Simulation summary

- GeN2OSi (P2_1), -3% (100) biaxial strain: HSE06@PBE computed E_g 5.37 eV
- rhombohedral Al4C3 (R-3m), +3% biaxial strain in the (0001) plane: r2SCAN computed E_g 1.60 eV; vs experiment: unstrained Al4C3 (R-3m): band gap 2.0 eV (approximate value)
- lanthanum dititanate (La2Ti2O7) (Fd-3m), constrained to the La2Zr2O7 lattice: PBE computed E_g 2.65 eV; vs experiment: unstrained La2Ti2O7 (P21): optical gap 4.0 eV
- AlIn3N2P2 (Cm): HSE06 computed E_g 0.00 eV
- BTO (BaTiO3) (P4mm), constrained to the PbTiO3 lattice: PBEsol (remark: doubtful: it relaxed to a cell whose proportions differ from the given one's by over 8%) computed E_g 1.82 eV; vs experiment: unstrained BaTiO3 (perovskite, P4mm): band gap 3.3 eV (approximate)
- F2K4Se2Sr (P4/mmm), +2.4% uniaxial strain parallel to [001]: LDA computed E_g 1.15 eV
- Hf4Mg3O12Sn (Im-3): LDA computed E_g 4.01 eV
- O2SnZn (P4mm): HSE06+D3(BJ)-ATM computed E_g 2.28 eV
- ordered Sc0.5Al0.5N (Pna2_1), -0.75% (100) biaxial strain: HSE06 computed E_g 3.68 eV
- h-BN (P63/mmc), +3% biaxial strain in the (0001) plane: GW (G₀W₀@PBE) computed E_g 4.76 eV; vs experiment: unstrained BN (hexagonal, P63/mmc): band gap 5.8 eV (direct)
- Mo2O12TeW (I4mm): HSE06@PBE computed E_g 2.72 eV
- AlP (P63/mmc), at 3 GPa: WC computed E_g 0.00 eV; vs experiment: AlP (sphalerite, F-43m) at ambient pressure: band gap 2.5 eV (298 K)